The (1 1 1) surface plane of CsCl-type CoSi (outermost layer half a layer of Si, subsurface Co) was studied in r2SCAN, where its outer atoms move out from slab middle (Si) equals -0.13 Å.